Computed values

## hexagonal TaCuSi (P6̄2m, No. 189)
r²SCAN results
magnetization M: 0.00 Bohr magnetons per atom

## β-ditantalum nitride
r²SCAN results
magnetization M: 0.00 Bohr magnetons per atom

## tetragonal InNb₄O₆ (P4/mmm, No. 123)
r²SCAN results
magnetization M: 0.00 Bohr magnetons per atom

## kyanite-type Al₂GeO₅ (P1̄, No. 2)
HSE06 results
magnetization M: 0.00 Bohr magnetons per atom

## tetragonal MgCdSi₂As₄ (I4̄, No. 82)
r²SCAN results
magnetization M: 0.00 Bohr magnetons per atom

## rhombohedral HfTaMo₂C₄ (R3̄m, No. 166)
r²SCAN results
magnetization M: 0.00 Bohr magnetons per atom

## rhombohedral MgSi(BO₃)₂ (R3̄, No. 148)
HSE06+D3 results
magnetization M: 0.00 Bohr magnetons per atom

## Sr2HfSe4 (Pbam)
r²SCAN+rVV10 results
magnetization M: 0.00 Bohr magnetons per atom

## tetragonal Cs₂Rh₂CuZnAs₂S₂ (P4̄m2, No. 115)
r²SCAN results
magnetization M: 0.00 Bohr magnetons per atom

## orthorhombic LaSb₃Te₇Se₂ (C222₁, No. 20)
r²SCAN results
magnetization M: 0.00 Bohr magnetons per atom

## double perovskite Tl₂NiMnO₆
r²SCAN+U results
magnetization M: 0.50 Bohr magnetons per atom

## TmScRh2Te2 (P-4m2)
r²SCAN+rVV10 results
remark: 4f moments left out
magnetization M: 0.00 Bohr magnetons per atom

## monoclinic Tl₂Pb₂O₃ (C2/c, No. 15)
r²SCAN results
magnetization M: 0.00 Bohr magnetons per atom

## orthorhombic CrMnSi₄ (C222, No. 21)
r²SCAN results
remark: the magnetic order is undecided
magnetization M: 0.17 Bohr magnetons per atom

## orthorhombic Zr₂Nb₂MoN₆ (Cmcm, No. 63)
r²SCAN results
magnetization M: 0.00 Bohr magnetons per atom

## hexagonal K₂ThCl₆ (P6̄2m, No. 189)
r²SCAN+rVV10 results
magnetization M: 0.00 Bohr magnetons per atom

## monoclinic KSrPb₂Hf₂TiTaS₁₂ (Pm, No. 6)
r²SCAN results
magnetization M: 0.00 Bohr magnetons per atom

## cubic PdPtBe₂ (Fm3̄m, No. 225)
r²SCAN results
magnetization M: 0.00 Bohr magnetons per atom

## cubic ruthenium diselenide
r²SCAN results
magnetization M: 0.00 Bohr magnetons per atom

## FeCoNi2 (Pmmn)
r²SCAN results
magnetization M: 1.45 Bohr magnetons per atom

## rhombohedral Be₃TaBO₇ (R3m, No. 160)
r²SCAN results
magnetization M: 0.00 Bohr magnetons per atom

## cubic Ti₃Re₂FeO (Fd3̄m, No. 227)
r²SCAN results
remark: the magnetic order is undecided
magnetization M: 0.00 Bohr magnetons per atom

## cubic Cu₂ZnGe (Fm3̄m, No. 225)
r²SCAN results
magnetization M: 0.00 Bohr magnetons per atom

## monoclinic Ag₂CuO₄ (P2₁/c, No. 14)
r²SCANh results
magnetization M: 0.13 Bohr magnetons per atom